Calculated properties

With the learned potential PET-MAD, at its own relaxed structure and not DFT's, we obtain for orthorhombic Mg$_{3}$N$_{4}$Ta$_{2}$ [#63] a volume after relaxation with a machine learning potential of 11.10 Å³/atom, a formation energy from a machine learning potential at its own optimized geometries of -0.875 eV atom⁻¹ and an energy relative to competing phases from a machine-learning potential at its own optimized geometries of 344 meV per atom.

Calculations on SrTi2H6 [P4/mmm] with the learned potential PET-MAD, at its own relaxed structure and not DFT's yield a volume after relaxation with a machine learning potential of 11.02 Å³/atom, a formation energy from a machine learning potential at its own optimized geometries of -0.187 eV atom⁻¹ and an energy relative to competing phases from a machine-learning potential at its own optimized geometries of 407 meV per atom.

With the learned potential PET-MAD, at its own relaxed structure and not DFT's, we obtain for monoclinic Ba$_{2}$GaO$_{3}$ [#4] a volume after relaxation with a machine learning potential of 19.08 Å³/atom, a formation energy from a machine learning potential at its own optimized geometries of -2.495 eV atom⁻¹ and an energy relative to competing phases from a machine-learning potential at its own optimized geometries of 77 meV per atom.

With the learned potential PET-OMATPES, at its own relaxed structure and not DFT's, we obtain for trigonal Co$_{2}$Si$_{3}$ [#164] a volume after relaxation with a machine learning potential of 11.66 Å³/atom, a formation energy from a machine learning potential at its own optimized geometries of -0.380 eV atom⁻¹ and an energy relative to competing phases from a machine-learning potential at its own optimized geometries of 62 meV per atom.